Calculated properties

When Ga3In3S2Te4 (space group Cm) is calculated with rev-vdW-DF2, the calculated largest energy gap near the Fermi level is 0.840 eV and the calculated highest occupied to lowest unoccupied eigenvalue gap is 0.840 eV.
When the (11-20) facet of HgCd4STe4 (space group R3m) (6.8 Å slab) is calculated with DFT-r2SCAN, the CBM depth below vacuum is 3.84 eV.
We ran DFT-HSE06 on NiGe (space group P4/nmm) and found that its calculated VBM–CBM gap is 0.00 eV.
We ran r2SCAN+D3(BJ)-ATM+SOC on a neutral Pt vacancy (next to 6 Ca and 3 Sn) in intermetallic CaPtSn (space group P31m) (27-atom simulation cell) and found that its N(E) within ~0.4 eV of EF is 0.443 states/eV per atom.